Compound	Method	Remark	Result
melt-quenched amorphous In–Al–Mg–Sn–O (19.2 at.% In, 11.2 at.% Al, 4.8 at.% Mg, 4.8 at.% Sn and 60 at.% O)	r2SCAN with HSE06's shift	a learned potential made the glass	refractive index at 633 nm 1.934
amorphous Sb18Ge15Se67	r2SCAN+rVV10	a learned potential made the glass	dens. 4.629 g cm⁻³; elastic modulus (E) 16.2 GPa; average coordination number Z 2.54; mean bond length ⟨d⟩ 2.492 angstrom; ΔE_form -0.170 eV/atom
melt-quenched amorphous Si–Sr–Al–O–N (30.6 at.% Si, 10.5 at.% Sr, 2.6 at.% Al, 18 at.% O and 38.3 at.% N)	r2SCAN with HSE06's shift	a learned potential made the glass	calculated optical gap E_opt from Tauc extrapolation 4.47 eV; refractive index at 633 nm 1.875
melt-quenched amorphous Ta–Zr–Hf–O (12.2 at.% Ta, 11.9 at.% Zr, 7.2 at.% Hf and 68.7 at.% O)	r2SCAN with HSE06's shift	a learned potential made the glass	calculated optical gap E_opt from Tauc extrapolation 4.87 eV; refractive index at 633 nm 2.146